Computed values

When the reaction Hf* + WF6(g) → [1 W in Hf's place, with 2 F adsorbed]* + HfF4(g) at a top Hf atom (originally bonded to 5 O) on bare amorphous HfO2 (1.19 nm² cell) is calculated with r2SCAN+rVV10 (remark: not checked against measurements; one patch of a glass that a learned potential made), the reaction energy for the conversion step is -2.63 eV. We ran rev-vdW-DF2//r2SCAN+rVV10 on the reaction Ti* + NbF5(g) → [1 Nb in Ti's place, with 1 F adsorbed]* + TiF4(g) at a top Ti atom (originally bonded to 5 O) on TiO2 (rutile, P4₂/mnm, clean (110) surface) (1.15 nm² surface cell) (remark: not checked against measurements; sensitive to the slab's thickness) and found that its reaction energy for the conversion step is -0.88 eV. When the reaction Zn* + SiBr4(g) → [1 Si in Zn's place, with 2 Br adsorbed]* + ZnBr2(g) at a top Zn atom (originally bonded to 3 O) on clean (10-10) facet of wurtzite-structure ZnO (1.34 nm² surface cell) is calculated with HSE06-D3(BJ)//r2SCAN+rVV10 (remark: not checked against measurements), the reaction energy for the conversion step is -3.94 eV. We ran HSE06-D3(BJ)//r2SCAN+rVV10 on the reaction In* + TaF5(g) → [1 Ta in In's place, with 2 F adsorbed]* + InF3(g) at a top In atom (originally bonded to 5 O) on bare bixbyite In2O3(111) surface (1.78 nm² surface cell) (remark: not checked against measurements) and found that its reaction energy for the conversion step is 0.39 eV.